Computed values

Formula	Symmetry	Method	Remark	Highest-frequency Γ mode without LO–TO splitting [cm-1]
orthorhombic Al2Ga2SbAs3	Pmm2	HSE	without LO-TO splitting	380